DFT results

DFT (LDA) predicts that SnAl<sub>2</sub> [No. 71] has a theoretical band gap of 0.00 eV. DFT-PBEsol gives CuSn4 [I4/mmm] a theoretical band gap of 0.00 eV. DFT-r2SCAN gives CuSn<sub>2</sub>ZnO<sub>4</sub> [No. 99] (at 6 GPa) a theoretical band gap of 0.00 eV. DFT-r2SCAN gives In<sub>5</sub>ScN<sub>6</sub> [No. 157] a theoretical band gap of 0.99 eV. GW (G0W0 from PBE) gives wurtzite Si<sub>0.5</sub>Ge<sub>0.5</sub> a theoretical band gap of 0.89 eV. As measured, Si0.5Ge0.5 (alloy, amorphous) has an optical gap of 1.45 eV (film, hydrogenated a-Si,Ge:H, about 50 at.% Ge, glow discharge, Tauc plot). GLLB-SC predicts that chalcopyrite silver gallium sulfide [No. 122] has a theoretical band gap of 2.20 eV. When it is measured, the band gap is 2.75 eV (298 K). PBE+D3(BJ) gives Ba<sub>3</sub>Pb<sub>2</sub> [No. 96] a theoretical band gap of 0.21 eV. revTPSS gives PtNiGe<sub>2</sub> [No. 26] a theoretical band gap of 0.00 eV. LAK predicts that Cd<sub>2</sub>Bi [No. 191] (on the lattice of In2Bi) has a theoretical band gap of 0.00 eV. DFT-PBE predicts that ordered In<sub>0.5</sub>Ga<sub>0.5</sub>P [No. 156] (+3% biaxial strain in the (0001) plane) has a theoretical band gap of 0.39 eV. As measured, unstrained In0.5Ga0.5P (alloy, F-43m) has a band gap of 1.98 eV. DFT-PBE gives ScGa<sub>2</sub>Y<sub>3</sub>N<sub>6</sub> [No. 8] (on the lattice of ScGa2In3N6) a theoretical band gap of 2.17 eV. DFT-HSE06 gives ordered Ta<sub>0.5</sub>Nb<sub>0.5</sub>P [No. 44] (+1% biaxial strain in the (001) plane) a theoretical band gap of 0.00 eV.